DFT results

monoclinic RbKOsO₂F₄ in Cm, under 12 GPa pressure by HSEsol -> computed Eg (direct) 3.093 eV